First-principles data

r²SCAN+rVV10//rev-vdW-DF2 run on Ti(CH3NCH2)(N(CH3)2)3 adsorbed on Si-terminated C49-TiSi2(021) (axes a < c < b) (remark: the same calculation in rev-vdW-DF2 missed its lab check) finished: formation energy referenced to solid Ti and gas-phase CH₄, NH₃ and H₂ = 4.33 eV
r²SCAN run on β-silicon nitride, complex of a hydrogen interstitial defect and substitutional carbon on the silicon site, net spin 1 μB at charge -2 and 0 μB at charge -3, in a metastable form at charge -2 (remark: one charge is never the lowest (negative U); the carrier changes its orbital on the way; such barriers missed their lab check, and real ones can be far lower) finished: classical activation energy for electron capture at charge -2, from the CC diagram = 0.12 eV, Marcus activation energy for electron capture by the defect in charge state -2 = 0.02 eV, hole capture barrier from Marcus theory (initial charge state -3) = 0.15 eV